Calculated properties

La$_2$Ag$_2$In (Cmmm, No. 65)
functional: r2SCAN
hyperbolic window width: 0.00 eV
mean imaginary part of the interband dielectric function from 800 to 2500 nm: 39

Mg$_4$PdGa$_2$ (Cmmm, No. 65)
functional: r2SCAN
hyperbolic window width: 0.00 eV
mean imaginary part of the interband dielectric function from 800 to 2500 nm: 38

CrRh$_8$ (I4/mmm, No. 139)
functional: r2SCAN
hyperbolic window width: 0.00 eV
mean imaginary part of the interband dielectric function from 800 to 2500 nm: 76

TaMo$_6$ (R$\bar{3}$, No. 148)
functional: r2SCAN
hyperbolic window width: 0.00 eV
mean imaginary part of the interband dielectric function from 800 to 2500 nm: 31